First-principles data

Fe hopping between interstitial positions in Ti (P63/mmc) was studied in r2SCAN (remark: not checked against measurements; activation energies built on it missed their lab check), where its diffusion barrier along [001] equals 0.26 eV and its upper bound on the migration barrier for three-dimensional diffusion equals 0.47 eV.
Mo in fcc Rh (at the Σ3 (111)[1-10] coherent twin STGB) (taking the place of rhodium atoms, 3.2 solute atoms per square nanometre) was studied in r2SCAN, where its closest Mo-Rh approach equals 2.66 Å, its Bader-analysis charge state of the molybdenum solute (negative = electrons gained) equals 1.06 e and its increase in normal expansion over the pure, solute-free grain boundary equals 0.02 Å.
Within rev-vdW-DF2, Cl(ads) on tetragonal WSi2(112) with Si termination and 9.6 F(ads) per nm² already present (surface cell area 1.24 nm²) (remark: the surface itself rearranges; the layer rearranges into a higher form than its reference, and a lower one may exist; may include a further rebuilding of the surface) is found to have a net Bader charge of the adsorbate of -0.64 e, a Δφ on adsorption of 0.12 eV and a maximum harmonic vibrational wavenumber of the adsorbate of 222 cm^-1.
An added F atom (bonded to 1 Si at 1.61 Å; 0.5 Å into the amorphous Si2N2O from the interface) at a Si dangling bond (backed by three Si) with added F (charge 0; 0.3 Å into the Si from the interface) in a stack of Si2N2O-covered Si(001) was studied in PBEsol ΔSCF on HSE06 geometries (remark: atoms' shifts narrowly missed their lab check; one small model of the interface), where its F 1s BE (vs. Si VBM, calibrated to one measured peak) equals 685.52 eV.
A Cl atom (bonded to W; Cl-W 2.27 Å) of intact adsorbed WOCl4 on bare α-Al2O3(0001) (coverage 0.73 per nm²) was studied in PBEsol ΔSCF on r2SCAN+rVV10 geometries (remark: its lab check passed, but had no case like this; partly dissociated, with a bond stretched by over 18%; at best metastable, as a reacted form is lower; a bond of the surface opens; less sure, as electrons probably drifted into a level that the hole pulls down), where its EB(Cl 2p3/2) (adsorbate-free surface E_vac = 0, calibrated to one experimental line) equals 204.75 eV.
A complex of a F-for-O substitution and a P-for-Si substitution (F_O–P_Si) in zircon (ZrSiO4) (charge +1, spin 1/2, about Cs symmetry, nucleus: Zr with 7 O at 2.11 to 2.27 Å and 1 F at 2.23 Å, 3.53 Å from the atom with the most spin) was studied in DD-PBE0 on HSE06 geometries (remark: this charge is never the stable one; the isotropic part is numerically unsure by about 3 MHz; the isotropic part lacks core polarization), where its isotropic hyperfine parameter a for zirconium-91 equals -9.82 MHz.
Within HSE06 (partly with r2SCAN force constants) + T-matrix and Boltzmann transport, a Mn-for-Ga substitution (Mn_Ga) in GaN (charge state +2, 2 unpaired electrons, free-carrier scattering neglected, defect concentration 1 × 10²⁰ cm⁻³) (remark: the same calculation in r2SCAN missed its lab check on dopants that give free carriers; the defect's scattering is probably a little low; leaves out scattering by the defect's spin or reorientation; the change in the bonds probably reaches beyond the atoms calculated; from a small supercell, whose images affect the defect strongly) is found to have a κ_lat perpendicular to c at 300 K of 162 W/mK and a lattice thermal conductivity along the c axis at 300 K of 151 W/mK.
COOH* → CO2* + H* on Al/Ru-terminated RuAl(110) was studied in rev-vdW-DF2 (remark: this method missed its lab check), where its Ea from the adsorbed reactant equals 0.95 eV.
A Zn atom (bonded to 4 O; 2.42 Å from the defect) at interstitial H (charge +1; as a hydroxyl; nearest metals Ga at 2.4 Å, Zn at 2.4 Å, Zn at 2.5 Å, Zn at 2.9 Å and Zn at 3.0 Å) in amorphous gallium zinc oxide with an atomic Ga:Zn ratio of 1:2 was studied in LAK on r2SCAN geometries (remark: such values missed their lab check; a learned potential made the glass; includes a lasting rearrangement of the glass), where its zinc-67 quadrupolar coupling C_Q equals -13.0 MHz.
Within rev-vdW-DF2, AlI3 adsorbed on I-precovered (6.4 nm⁻²) Al-terminated Al3Ti(110) (surface cell area 1.4 nm²) (remark: the layer rearranges into a higher form than its reference, and a lower one may exist; an adsorbed state may be short-lived; it may split as it lands; the layer has a lower arrangement that the search missed) is found to have a smallest bond length between Al of the adsorbate and Ti of the surface of 2.86 Å, a minimum Al-Al bond length between adsorbate and surface of 2.95 Å, a smallest bond length between I of the adsorbate and Al of the surface of 2.75 Å and a d_max(Al-I) within the adsorbate of 2.79 Å.
The band of the O-H stretch of OH bonded to Ga and In (one mode per cell) at the reacting site after the step O-H* + O-SiH2(NEt2)* → (O)2SiH2* + HNEt2 (earlier: SiH2(NEt2)2 binds at O-H and loses NEt2 as HNEt2) on amorphous InGaZnO4 with a surface OH density of 6.9 nm⁻² (cell area 1.2 nm²) was studied in r2SCAN+rVV10 (remark: such values missed their lab check in r2SCAN+rVV10; one small patch, and a learned potential made the glass; the product may have lower forms), where its harmonic frequency equals 3767 cm^-1, its anharmonic vibrational frequency in the Morse approximation equals 3581 cm^-1 and its harmonic wavenumber after deuteration (H → D) equals 2742 cm^-1.
the reaction CHCHC* → CHC* + CH* on Ru/Si-terminated CsCl-type RuSi(110) precovered with 14.4 Si per nm² (0.97 nm² cell) was studied in harmonic transition-state theory on r2SCAN+rVV10//rev-vdW-DF2 (remark: the same calculation in rev-vdW-DF2 missed its lab check on clean surfaces' barriers; the surface itself rearranges; an adsorbed state may be short-lived; the barrier may be far too high, as the path may not begin at the reactant's lowest pose; the products may have a lower form, or attract), where its base-10 logarithm of the per-site reverse rate constant in s⁻¹ at 300 °C and unit coverages equals -4.7.
A complex of a vacancy on the P sublattice and H at an interstitial site (V_P–H_i) in InP (charge 0, C2v symmetry, local vibrational mode: the 3rd highest of 3, a bend or wag of H across its bonds to In and In) was studied in RPBE at r2SCAN's lattice (remark: the cell may be too small; may depend on the cell's size and k-points), where its harmonic vibrational frequency equals 552 cm^-1.
SiH3Cl* dissociation into SiH2Cl* and H* on Si-terminated TaSi2(10-12) with 15.7 preadsorbed F atoms per nm² (surface cell area 1.53 nm²) was studied in harmonic transition-state theory on r2SCAN+rVV10//rev-vdW-DF2 (remark: the same calculation in rev-vdW-DF2 missed its lab check on clean surfaces' barriers; the layer has a lower arrangement that the search missed; the surface itself rearranges; counts from the reactant's rearranged layer; the top may be too high, as its layer is in a higher form than the reactant's; the search may have missed a lower arrangement of the layer; may include a further rebuilding of the surface; the saddle is mainly another motion than the bond's breaking), where its log10 of the reactive sticking probability at 300 °C, assuming no blocking by the layer equals -9.8.
The etch step HCl(g) → Cl (on 2 Ga) + H (on 1 O) (HCl splitting its H-Cl bond, starting over Ga and O) on β-Ga2O3(010) (clean surface) (1.37 nm² surface cell) was studied in HSE06-D3(BJ)//r2SCAN+rVV10 (remark: the surface is metastable, as it has a lower form), where its computed Eg of the thin slab before reaction, surface states included equals 3.06 eV, its slab HOMO energy vs. vacuum before the reaction step equals -7.21 eV, its slab conduction band minimum (CBM) including surface states, relative to vacuum, before reaction equals -4.16 eV and its computed thin-slab energy gap with the products still on the surface, taking surface states into account equals 3.09 eV.
The etch step (*Si)2(*SiH)Si• + ClF3(g) → (*Si)2(*SiH)SiF + ClF2(g) (the dangling bond taking F from ClF3) on Si(100)-(2×1), with one H on each dimer atom (1.18 nm² cell) was studied in r2SCAN+rVV10 (remark: a structure isn't fully relaxed), where its post-reaction outward dipole of the simulation cell minus that of the pre-reaction surface (any gas-phase product excluded) equals -0.12 e Å.
In_4 cluster supported on a MoSe2 monolayer (most stable structure located, not reacted with the substrate) was studied in r2SCAN+rVV10 in VASP (remark: this method missed its lab check), where its binding energy per atom relative to free atoms (positive = bound) equals 1.76 eV.
Within optB88-vdW//rev-vdW-DF2, the surface reaction HF* + O* → OH* + F* on the Ir(100) surface (remark: not checked against measurements) is found to have a ΔE of reaction with adsorbates at infinite separation of -0.51 eV.
Within r2SCAN+rVV10+SOC, a single Cs atom adsorbed on a suspended h-BN monolayer (remark: the electrons may not be bound; the conduction band edge is a weakly bound state; such values missed their lab check) is found to have a (0/+1) level's depth below the conduction band minimum of 2.14 eV.
Within PBEsol, t-Hf0.5Zr0.5O2 (P42/nmc) (+3% biaxial strain relative to the polar phase's (101) plane, lowest-energy orientation for this phase, one Hf16Zr16O64 SQS cell) (remark: the same calculation in r2SCAN+rVV10 missed its lab check; the tetragonal cell is distorted, and is tetragonal only on average) is found to have an energy relative to the polar orthorhombic Pca2_1 film of 6.7 meV per formula unit.
an H interstitial near the SiO2/GaN(1-100) interface (amorphous SiO2 layer, 3.5 Å away from interface 2, bonded to 1 oxygen when the charge is +1 and to 1 silicon when it is -1) was studied in TASK (remark: one site in one model; its depth differs with its charge; the same calculation in HSE06 missed its lab check), where its defect transition level (+1/-1) above EV of GaN equals 2.26 eV.
Within r2SCAN, the 96 O atoms in amorphous indium zinc oxide with an atomic In:Zn ratio of 2:1 (pristine, quenched model 3) (remark: not checked against measurements; a learned potential made the glass) is found to have a standard deviation of the initial-state O 1s core-level shift across atoms of 0.34 eV, a lowest initial-state O 1s BE shift relative to the site average of -0.97 eV and a most positive initial-state O 1s chemical shift from the average binding energy of these oxygen atoms of 0.76 eV.
the aqueous reaction HOCl + Si(GeH3)4 → HCl + Si(GeH3)3(OGeH3) (undissociated molecules at 1 mol/L in pure water, no explicit solvent) was studied in DLPNO-CCSD(T)/CBS//B3LYP-D4 plus ωB97M-V/SMD solvation (remark: checked against only a few measurements), where its Gibbs free energy change for the reaction at 25 °C equals -314.6 kJ/mol.
An O atom (bonded to 1 In, 1 Ga and 2 Zn; 2.82 Å from the defect) at an O vacancy (charge +2; the missing O was bonded to 1 In, 1 Ga and 2 Zn; nearest metals Ga at 2.3 Å, Zn at 2.3 Å, Zn at 2.5 Å, In at 2.6 Å and Zn at 3.1 Å) in amorphous 3:2:1 indium-gallium-zinc oxide was studied in LAK on r2SCAN geometries (remark: such values missed their lab check; a learned potential made the glass), where its NQCC C_Q for ¹⁷O equals -2.64 MHz.